DFT results

hexagonal ReB$_2$(10$\bar{1}$0) surface, 7.5 Å film
functional: MACE-MPA-0 (machine-learned potential)
γ$_{surf}$: 2.6 J/m²

double perovskite MgLa$_2$TiO$_6$(010) surface, 8.4 Å film
functional: MACE-MPA-0 (machine-learned potential)
γ$_{surf}$: 1.0 J/m²

TaNbWS$_6$ (No. 8), sheet, 1 layer
functional: optB88-vdW
VBM depth below vacuum: 6.0 eV

Si$_5$C$_3$Ge$_2$ (No. 5), Si-site Al (site 3 of 3), 20% Al
functional: GGA-PBEsol
lattice constant a: 10.22 Å
cell length b: 4.851 Å
length of lattice vector c: 7.731 Å
average distance from the impurity site to the 2 nearest atoms: 2.076 Å
change in average atomic volume: 0.049 %